Simulation summary

## Si3Ge5 [Cm]
GFN1-xTB (tight binding) results
mixing energy relative to Si and Ge in the C2/m structure: -53.27 meV per atom